1. tetragonal Mg$_{2}$Zr$_{2}$Zn (space group No. 139): r²SCAN electronic density of states at the Fermi level N(E$_{F}$) 0.59 per eV per atom
2. monoclinic C$_{18}$H$_{10}$Cl$_{2}$N$_{2}$ (space group No. 14): HSE06 computed E$_{g}$ 2.86 eV
3. cubic Tm$_{6}$Cu$_{16}$Al$_{7}$ (space group No. 225): r²SCAN interstitial electron count per f.u. 0.15
4. orthorhombic La$_{3}$Fe$_{8}$B$_{6}$ (space group No. 69): r²SCAN 2p orbital population per B atom (occupied states) 2.7, band center ε_2p − E$_{F}$ of occupied B states -3.35 eV
5. rhombohedral NiMnTe$_{6}$ (space group No. 148): r²SCAN ρλ figure of merit along the worst transport axis 27.2 ×10⁻¹⁶ Ω m²
6. orthorhombic Ba$_{2}$MnGaSe$_{5}$ (space group No. 36): r2SCAN+rVV10 4p orbital population per Ga atom (occupied states) 1.8, 4p orbital population per Se atom (occupied states) 4.9, band center ε_4p − E$_{F}$ of occupied Se states -2.31 eV
7. monoclinic Ca$_{2}$Pb$_{3}$SnTe$_{6}$ (space group No. 12): r2SCAN+rVV10 atomic volume 33.2 Å3/atom
8. rhombohedral CsMgMn$_{2}$I$_{8}$ (space group No. 148): r2SCAN+U+rVV10 net magnetization 0.75 μB/atom
9. monoclinic NaInP$_{2}$O$_{7}$ (space group No. 5): r2SCAN shifted to the HSE06 gap refractive index at 27° from [001] at a wavelength of 589 nm 1.63, index of refraction at 39° to the a-axis for a wavelength of 589 nm 1.65, refractive index along the b axis at 589 nm 1.65
10. tetragonal La$_{2}$Pd$_{4}$InGa$_{3}$ (space group No. 115): r²SCAN bandwidth of hyperbolic dispersion 0.00 eV, interband ε$_{2}$ averaged over 800–2500 nm 41
11. orthorhombic Sr$_{3}$Rh$_{2}$Ge$_{7}$ (space group No. 65): r²SCAN atomic volume 21.5 Å3/atom
12. orthorhombic Rb$_{2}$KVS$_{4}$ (space group No. 59): r2SCAN+rVV10 electron effective mass along the a axis 1.1 m_0, electron effective mass along [010] 2.3 m_0, electron effective mass along the c axis 2.5 m_0